Simulation summary

1. alpha-Al2O3 (R-3c), Os on Al's site, in its lowest form at each charge: HSE (remark: the supercell may bias an open shell's anisotropy; not checked against measurements) lowest principal value of the elastic dipole (positive if it expands the crystal) (charge 0) 11.8 eV, middle principal value of the elastic dipole (positive if it expands the crystal) (charge 0) 12.2 eV, highest principal value of the elastic dipole (positive if it expands the crystal) (charge 0) 12.2 eV
2. monoclinic hafnia (P2_1/c), Y–H complex (Y_Hf–H_i), energetically preferred configuration in each charge state: HSE (remark: not checked against measurements) lowest principal value of the elastic dipole (positive if it expands the crystal) (charge 0) 5.8 eV, middle principal value of the elastic dipole (positive if it expands the crystal) (charge 0) 9.6 eV, highest principal value of the elastic dipole (positive if it expands the crystal) (charge 0) 14.9 eV